Be4Hf3LuGe4 [#187] was studied in DFT (PBEsol), where its magnetic moment equals 0.00 μB per atom.

Within r2SCAN meta-GGA, a (110)-oriented Sb12SiO20 surface [#82] is found to have a surface energy of 0.18 J/m².

ScZrN2 [P4/nmm] was studied in r2SCAN meta-GGA, where its volume equals 11.7 Å³ per atom.

Within r²SCAN+U, La2NiTiO6 [P21/c] is found to have a magnetic moment of 0.00 μB per atom.

Within r²SCAN+rVV10, SnZnSbP [#9] is found to have a lattice thermal conductivity along a at 300 K by the Boltzmann equation in r2SCAN of 13.44 W/(m K), a lattice thermal conductivity along b at 300 K by the Boltzmann equation in r2SCAN of 13.20 W/(m K), a lattice thermal conductivity along c at 300 K by the Boltzmann equation in r2SCAN of 13.46 W/(m K), a free path beyond which half of the heat is carried at 300 K by the Boltzmann equation in r2SCAN of 182.6 nm, a mean lattice thermal conductivity with one isotope of each element at 300 K by the Boltzmann equation in r2SCAN of 14.11 W/(m K) and a share of the heat-carrying phonons' scattering that is by four-phonon collisions at 300 K by the Boltzmann equation in r2SCAN of 13.0 %.

Within r²SCAN+U, TaCu2Gd2LaSrO10 [#2] is found to have a shear modulus of 64 GPa and a Young's modulus of 167 GPa.

ZnMo2TiC2 [#194] (spin-orbit: if heavy) was studied in phonons alone in r²SCAN, at 300 K, where its phonon-limited resistivity at 300 K in r2SCAN, with any correction for spin-orbit coupling equals 40.46 μΩ cm and its mean free path of electrons at 300 K in r2SCAN, with any correction for spin-orbit coupling equals 5.6 nm.

Within G0W0 from r²SCAN, LiCa3Mg5P5S [P3m1] is found to have a calculated band gap by G0W0 to which the spectrum is moved of 2.57 eV and a calculated band gap by G0W0 of 2.57 eV.